r2SCAN meta-GGA gives Li2CdO2 in P-3m1 a B0 of 111 GPa.

Experimentally, Ga2S3 (Cc) has a band gap of 3.4 eV and a band gap of 3.2 eV. HSE06 hybrid DFT gives monoclinic Ga2S3 in Cc a theoretical minimum direct energy gap of 2.95 eV and a theoretical fundamental gap including spin–orbit effects of 2.94 eV.